DFT results

| formula | space group | system | method | remark | result |
|---|---|---|---|---|---|
| rhombohedral C2MnO6 | R-3, rhombohedral | 2D sheet, 4L | MS-B86bl | - | net magnetic moment 0.33 μB/atom |
| Au2Ag7Sn3 | Amm2 | Al substituting for Sn (next to 6 Ag and 6 Sn), 1 in 9 | TM | doubtful: it includes the strain energy of another functional's geometry | substitution energy -0.12 eV |
| triclinic Pt2Se8SnTi | P-1, triclinic | substitutional antimony impurity at the selenium site (Sb_Se) (site 4 of 4), site fraction 1/16 | optB88-vdW | - | density of states within about 0.4 eV of the Fermi level 0.320 states/eV per atom |
| trigonal tantalum disilicide | P3_212, trigonal | substitutional ruthenium impurity at the silicon site (Ru_Si), site fraction 1/18 | PET-MAD-S 1.6 (machine-learned potential) | - | substitution energy 1.11 eV |
| tetragonal Mg2PdSn2 | I4_1/amd, tetragonal | (001) slab, 19.6 Å thin film | HISS | - | density of states within about 0.2 eV of the Fermi level 0.269 states/eV per atom |
| tetragonal Co2Pt | I4_1/amd, tetragonal | (001) slab, 16.4 Å thin film | DFT (PBEsol) | - | mean distance to the nearest neighbour 2.503 Å; distance between the film's outermost nuclei 14.51 Å; shortest distance between two atoms 2.423 Å |
| cubic zinc monoxide | F-43m, cubic | substitutional nickel impurity at the zinc site (Ni_Zn), site fraction 1/27 | r2SCAN+rVV10 | doubtful: the run may have ended in a false, metastable or unconverged electronic or spin state | substitution energy 2.25 eV |
| hexagonal C2Hf4SeSn | P-6m2, hexagonal | substitutional chlorine impurity at the selenium site (Cl_Se), site fraction 1/4 | r2SCAN meta-GGA | - | lattice constant a 3.380 Å; lattice constant c 13.41 Å; mean distance from the doped site to its 6 nearest neighbours 2.786 Å; change in volume per atom -0.209 % |
| tetragonal ordered Sc0.375Ga0.625N | I-4m2, tetragonal | - | DFT-LDA | - | mean electron effective mass 0.27 m_e |
| Ir3Ni | P4/mmm | (110) surface, 3.8 Å film | HISS | - | density of states within about 0.2 eV of the Fermi level 1.013 states/eV per atom |
| HfTiAg2 | Cmm2 | - | DFT (PBEsol) | - | bulk modulus 132 GPa |
| tetragonal MoPd8 | I4/mmm, tetragonal | (110) slab, 17.4 Å thin film | MEAM (force field) | - | surface energy 1.62 J/m2 |
| tetragonal CuPt5 | P4/mmm, tetragonal | (110) slab, 5.8 Å thin film | r2SCAN+SOC | doubtful: it includes the strain energy of another functional's geometry | surface energy 2.07 J/m2 |
| 6R-TaSe2 | R3m | Al substituting for Ta (site 1 of 2), 1 in 8 | r2SCAN+D3(BJ) | - | lattice constant a 3.494 Å; lattice constant c 37.70 Å; mean distance from the doped site to its 6 nearest neighbours 2.532 Å; change in volume per atom 1.226 % |
| Ni6GaAl5 | Cmmm | neutral Al vacancy (site 2 of 3), 36-atom cell, from the pure elements | r2SCAN meta-GGA | - | formation energy 2.58 eV |
| hexagonal Cu2PdSn2 | P-6m2, hexagonal | (11-20) slab, 4.4 Å thin film | optB88-vdW | - | density of states within about 0.2 eV of the Fermi level 0.411 states/eV per atom |